PBEsol on rescaled r2SCAN geometries predicts that cleavage through a sheet of interstitial F in the (0001) plane of Ru (ruthenium metal) (P63/mmc) (3.95 F per nm² or 1 per 4 primitive cells of the plane, neutral cell, cut between atomic planes 2.13 Å apart) (remark: not checked against measurements) has a change in relaxed work of separation per F atom (bulk-to-surface segregation energy, negative if embrittling) of -6.22 eV, a relative change in relaxed W_sep vs. the pure crystal of -64.8 % and a relaxed W_sep (total for the two surfaces) of 2.15 J/m2.

r2SCAN meta-GGA predicts that cleavage through a sheet of interstitial F in the (111) plane of Al (aluminum) (Fm-3m) (3.63 F per nm² or 1 per 4 primitive cells of the plane, neutral cell, cut between atomic planes 2.30 Å apart) (remark: not checked against measurements) has a change in relaxed work of separation per F atom (bulk-to-surface segregation energy, negative if embrittling) of -2.16 eV, a relative change in relaxed W_sep vs. the pure crystal of -66.3 % and a relaxed W_sep (total for the two surfaces) of 0.636 J/m2.